First-principles data

ordered Mg0.125Zn0.875Se in F-43m, W-for-Zn substitution (W_Zn), chemically ordered alloy, 4b site, 4 Se neighbors, mean bond length 2.47 Å
functional: r2SCAN
remark: this charge state isn't settled
Bader charge of the W atom in charge state +1: 1.20 e